DFT results

With CCSD(T)//PBE0-D3(BJ), we obtain for the gas-phase reaction Zr(NMe2)3(OiPr) → Zr(NMe2)3 + OiPr (remark: not checked against measurements) a bond-breaking enthalpy at 298 K of 496.7 kJ mol⁻¹.
With ωB97M(2)//PBE0-D3(BJ), we obtain for the gas-phase reaction Co(thd)3 → Co(thd)2 + thd (thd: 2,2,6,6-tetramethyl-3,5-heptanedionato) (remark: not checked against measurements; the functionals disagree widely) a bond-breaking enthalpy at 298 K of 298.0 kJ mol⁻¹.
With ωB97M-V//PBE0-D3(BJ), we obtain for the gas-phase reaction Si(SiCl3)(NMe2)3 → Si(NMe2)3 + SiCl3 a bond-breaking enthalpy at 298 K of 360.5 kJ mol⁻¹, a reaction Gibbs energy, Δ<sub>r</sub>G, at T = 298 K and p = 1 bar of 302 kJ mol⁻¹, a reaction Gibbs energy, Δ<sub>r</sub>G, at T = 500 K and p = 1 bar of 259 kJ mol⁻¹ and a reaction Gibbs energy, Δ<sub>r</sub>G, at T = 700 K and p = 1 bar of 218 kJ mol⁻¹.
Calculations on the gas-phase reaction SiH3(NSi2H6) → SiH2(NSi2H6) + H (NSi2H6: disilylamido) with r2SCAN-D4//PBE0-D3(BJ) yield a bond-breaking enthalpy at 298 K of 363.1 kJ mol⁻¹.